In4PSb3 (11-20) (space group R3m), 6.7 Å film by DFT-r2SCAN → ⟨dNN⟩ 2.723 Å, film thickness measured between the outermost atomic centers 5.246 Å, shortest nearest-neighbor distance 2.518 Å
Ir3Zn (space group P-6m2), (11-20) surface, 6.8 Å film by DFT-PBEsol → ⟨dNN⟩ 2.572 Å, film thickness measured between the outermost atomic centers 5.531 Å, shortest nearest-neighbor distance 2.552 Å
MgBiS2Br, (100) film, about 13 Å thick (on the ordered crystal's own axes), with La for the outermost Bi by DFT-PBEsol → ⟨dNN⟩ 2.561 Å, thickness excluding van der Waals radii 10.84 Å, distance from a substituted site to the nearest host atom in the film 2.592 Å
Ti2VSi3 (010) (space group Amm2), 5.6 Å film by DFT-r2SCAN → ⟨dNN⟩ 2.498 Å, film thickness measured between the outermost atomic centers 3.789 Å, shortest nearest-neighbor distance 2.407 Å
BeZn3S4 (space group I-42m), (100) surface, 5.2 Å film by DFT-HSE06 → ⟨dNN⟩ 2.094 Å, film thickness measured between the outermost atomic centers 5.627 Å, shortest nearest-neighbor distance 1.980 Å
TaWS2Se2 (space group Cm), sheet, 1 layer by r²SCAN+D3(BJ) → ⟨dNN⟩ 2.464 Å, thickness excluding van der Waals radii 3.230 Å, unit-cell edge length a 3.323 Å, unit cell dimension b 5.768 Å
PdZn3 (100) (space group I4/mmm), 3.7 Å film by DFT-r2SCAN → ⟨dNN⟩ 2.593 Å, film thickness measured between the outermost atomic centers 2.001 Å, shortest nearest-neighbor distance 2.514 Å
Pt4NiAg (space group P4/mmm), (110) surface, 5.8 Å film by DFT-PBEsol → ⟨dNN⟩ 2.631 Å, film thickness measured between the outermost atomic centers 4.153 Å, shortest nearest-neighbor distance 2.510 Å
YCo2BGe (100) (space group I4mm), 5.6 Å film by DFT-r2SCAN → ⟨dNN⟩ 2.186 Å, film thickness measured between the outermost atomic centers 4.216 Å, shortest nearest-neighbor distance 1.916 Å
LaScAl2 (110) (space group P4/mmm), 7.5 Å film by DFT-r2SCAN → ⟨dNN⟩ 2.962 Å, film thickness measured between the outermost atomic centers 5.883 Å, shortest nearest-neighbor distance 2.838 Å
La3RhNi2Sn3 (space group P-62m), (10-10) surface, 6.4 Å film by DFT-r2SCAN → ⟨dNN⟩ 2.746 Å, film thickness measured between the outermost atomic centers 5.086 Å, shortest nearest-neighbor distance 2.597 Å
MgPd2As (space group Cmcm), (001) surface, 10.8 Å film by DFT-r2SCAN → ⟨dNN⟩ 2.544 Å, film thickness measured between the outermost atomic centers 9.750 Å, shortest nearest-neighbor distance 2.445 Å